| formula | space group | case | functional | quadrupole coupling constant CQ(²⁷Al) [MHz] | nuclear quadrupole coupling asymmetry η | site spin magnetisation (Voronoi-cell integration) [electrons] | local p-channel spin population (PAW-sphere projection) [electrons] | d-projected spin magnetization within the atom's PAW sphere [electrons] |
|---|---|---|---|---|---|---|---|---|
| wurtzite AlN | P63mc | Co on Al's site, charge -1, spin 3/2, about C3v symmetry, nucleus: Al with 4 N at 1.86 to 1.90 Å, 3.07 Å from the atom with the most spin, mean of 3 alike | HSE06 hybrid DFT | -2.84 | 0.01 | 0.004 | 0.001 | 0.001 |